{"formula": "SiO2", "sg": "P6322", "case": "uniaxial strain ε = -2.4% along [11-20]", "xc": "mBJ", "remark": "doubtful: the cells may differ in a second way, such as a distortion that only some of them made, so their differences needn't come from the stated change", "directional harmonic mean hole mass ⟨1/mh*⟩⁻¹ [m_0]": 2.518}